Calculated properties

crystal & system & method & remark & result \\
\hline
reaction Ru(dmbd)(CO)3* → Ru(dmbd)(CO)2* + CO* on Ru(0001) & dmbd: 2,3-dimethylbutadiene & harmonic transition-state theory on r2SCAN+rVV10//rev-vdW-DF2 & the same calculation in rev-vdW-DF2 missed its lab check on barriers & log₁₀(k_−1/s⁻¹), reverse step, per site with θ = 1 for each reacting adsorbate, T = 300 °C 6.3; log10 of the reactive sticking coefficient at 300 °C 0.0 \\
elementary step CCCC_ad → 2 C2_ad on Al-terminated Al$_3$Ta(110) & - & harmonic transition-state theory on rev-vdW-DF2 & this method missed its lab check on barriers; a lower minimum than the products' lies just after the saddle & log₁₀(k_−1/s⁻¹), reverse step, per site with θ = 1 for each reacting adsorbate, T = 300 °C 9.6 \\
the reaction SiH4* → SiH3* + H* on Mo(110) precovered with 10.7 F per nm² & 1.12 nm² cell & harmonic transition-state theory on RPBE//rev-vdW-DF2 & the layer rearranges into a higher form than its reference, and a lower one may exist; an adsorbed state may be short-lived; the layer has a lower arrangement that the search missed & log₁₀(k_−1/s⁻¹), reverse step, per site with θ = 1 for each reacting adsorbate, T = 300 °C 2.2 \\
the reaction Mo((CH3)3CNH)(NH)* + H* → Mo(NH)* + (CH3)3CNH2* on Mo/N-terminated β-Mo2N(001) & - & harmonic transition-state theory on RPBE//rev-vdW-DF2 & the program warned about an electronic state; only an estimate, as no saddle converged & log₁₀(k_−1/s⁻¹), reverse step, per site with θ = 1 for each reacting adsorbate, T = 300 °C 1.7 \\
SiH$_2$Cl$_2$* → SiHCl$_2$* + H* on Si-terminated C54-TiSi$_2$(111) (8.8 preadsorbed Si/nm²) & slab cell with a surface area of 1.36 nm² & harmonic transition-state theory on RPBE//rev-vdW-DF2 & - & log₁₀(k_−1/s⁻¹), reverse step, per site with θ = 1 for each reacting adsorbate, T = 300 °C -0.2; log10 of the reactive sticking coefficient at 300 °C -14.6 \\
surface reaction Al(CH$_3$CH(CH$_2$)CH$_3$)2Cl(ads) → Al(CH$_3$CH(CH$_2$)CH$_3$)2(ads) + Cl(ads) on RhAl(110) with mixed Al/Rh termination & - & harmonic transition-state theory on r2SCAN+rVV10//rev-vdW-DF2 & the same calculation in rev-vdW-DF2 missed its lab check on barriers & log₁₀(k_−1/s⁻¹), reverse step, per site with θ = 1 for each reacting adsorbate, T = 300 °C 9.5; log10 of the reactive sticking coefficient at 300 °C 0.0 \\
reaction Al(CH3)2* + RuF5* → Al(CH3)2F* + RuF4* on the Al-terminated RuAl(100) surface & - & harmonic transition-state theory on r2SCAN+rVV10//rev-vdW-DF2 & the same calculation in rev-vdW-DF2 missed its lab check on barriers & log₁₀(k_−1/s⁻¹), reverse step, per site with θ = 1 for each reacting adsorbate, T = 300 °C -13.8 \\
dissociation of adsorbed SiClI$_2$ into SiI$_2$* and Cl* on Si-terminated t-WSi$_2$(112) (tetragonal) & - & harmonic transition-state theory on RPBE//rev-vdW-DF2 & a pose with a barely broken bond is lower; no saddle was found on the path & log₁₀(k_−1/s⁻¹), reverse step, per site with θ = 1 for each reacting adsorbate, T = 300 °C 5.6 \\